First-principles data

trigonal Al₂NP (P3m1, trigonal) | LDA | wavenumber of the lowest-lying optical phonon at the Brillouin zone centre (negative if imaginary): 147.2 cm⁻¹
tetragonal Cs₂HBr (P4/mmm, tetragonal) | PBE | wavenumber of the lowest-lying optical phonon at the Brillouin zone centre (negative if imaginary): 24.16 cm⁻¹ | relative permittivity εr (electronic contribution, averaged over directions): 3.167 | directionally averaged long-wavelength refractive index: 1.780 | extraordinary minus ordinary refractive index: 0.003
monoclinic TaNbP₂O₁₀ (Pm, monoclinic) | PET-OMat-S+D3(BJ) (machine-learned potential) | wavenumber of the lowest-lying optical phonon at the Brillouin zone centre (negative if imaginary): 58.81 cm⁻¹
tetragonal Fe₆PtPd (P4/mmm, tetragonal) | PET-OMat-S (machine-learned potential) | wavenumber of the lowest-lying optical phonon at the Brillouin zone centre (negative if imaginary): 87.95 cm⁻¹
HgZnSTe (R3m), at 2 GPa | PET-MAD-S 1.6 (machine-learned potential) | wavenumber of the lowest-lying optical phonon at the Brillouin zone centre (negative if imaginary): 34.22 cm⁻¹
beta-HfNBr | PBE+D3(BJ) | wavenumber of the lowest-lying optical phonon at the Brillouin zone centre (negative if imaginary): 81.80 cm⁻¹
NiPS₃, 2D sheet | optB88-vdW (remark: doubtful) | wavenumber of the lowest-lying optical phonon at the Brillouin zone centre (negative if imaginary): 103.1 cm⁻¹
cubic BaSrHf₂O₆ (Fm-3m, cubic) | WC | wavenumber of the lowest-lying optical phonon at the Brillouin zone centre (negative if imaginary): -119.9 cm⁻¹
tetragonal ZrSnTe (P4/nmm, tetragonal), keeping the ZrGeTe lattice | LDA | wavenumber of the lowest-lying optical phonon at the Brillouin zone centre (negative if imaginary): 98.32 cm⁻¹
CaHfNi10 (P6/mmm) | PET-OMat-S (machine-learned potential) | wavenumber of the lowest-lying optical phonon at the Brillouin zone centre (negative if imaginary): 56.90 cm⁻¹
tetragonal TaAs (I4₁md, tetragonal), -2.25% (001) biaxial strain | PBE | wavenumber of the lowest-lying optical phonon at the Brillouin zone centre (negative if imaginary): 121.9 cm⁻¹
ordered Sn₀.₅Ge₀.₅O₂, 2D sheet, uniaxial ε = -0.8% along the shortest lattice translation | rigid-ion Morse (force field) | wavenumber of the lowest-lying optical phonon at the Brillouin zone centre (negative if imaginary): 125.5 cm⁻¹
In5Sb3Bi2 (R3m) | PET-OMat-S (machine-learned potential) | wavenumber of the lowest-lying optical phonon at the Brillouin zone centre (negative if imaginary): 12.96 cm⁻¹
monoclinic ordered Sn₀.₂₅Si₀.₇₅O₂ (C2, monoclinic) | rigid-ion Morse (force field) | wavenumber of the lowest-lying optical phonon at the Brillouin zone centre (negative if imaginary): 87.50 cm⁻¹
cubic Mo₆GaAs (Pm-3, cubic) | PET-OMAD-S (machine-learned potential) | wavenumber of the lowest-lying optical phonon at the Brillouin zone centre (negative if imaginary): 133.3 cm⁻¹
tetragonal Pb₂HfTiO₆ (P4mm, tetragonal), +1.5% (100) biaxial strain | PBE | wavenumber of the lowest-lying optical phonon at the Brillouin zone centre (negative if imaginary): 39.32 cm⁻¹ | relative permittivity εr (electronic contribution, averaged over directions): 6.148 | directionally averaged long-wavelength refractive index: 2.479
cubic PbZrO₃ (Pm-3m, cubic), P = 5 GPa | PET-MAD-S 1.6 (machine-learned potential) | wavenumber of the lowest-lying optical phonon at the Brillouin zone centre (negative if imaginary): -149.2 cm⁻¹
In₄TeSeS₂, 2D sheet | SevenNet-l3i5 (machine-learned potential) | wavenumber of the lowest-lying optical phonon at the Brillouin zone centre (negative if imaginary): 30.72 cm⁻¹
HgZn3S3Se (P3m1) | optB88-vdW | wavenumber of the lowest-lying optical phonon at the Brillouin zone centre (negative if imaginary): 27.58 cm⁻¹
TlSe-type KInS₂ | MACE-MPA-0 (machine-learned potential) | wavenumber of the lowest-lying optical phonon at the Brillouin zone centre (negative if imaginary): 64.40 cm⁻¹
cubic CsRbSnCl₆ (F-43m, cubic) | SevenNet-l3i5 (machine-learned potential) | wavenumber of the lowest-lying optical phonon at the Brillouin zone centre (negative if imaginary): 20.06 cm⁻¹
orthorhombic NbW (Cmmm, orthorhombic), P = 3 GPa | PBE | wavenumber of the lowest-lying optical phonon at the Brillouin zone centre (negative if imaginary): 164.3 cm⁻¹
Al2AsSb (P3m1), -2% biaxial strain in the (0001) plane | PBEsol | wavenumber of the lowest-lying optical phonon at the Brillouin zone centre (negative if imaginary): 50.83 cm⁻¹
GaTe, 2D sheet | r2SCAN+D3(BJ) | wavenumber of the lowest-lying optical phonon at the Brillouin zone centre (negative if imaginary): 46.51 cm⁻¹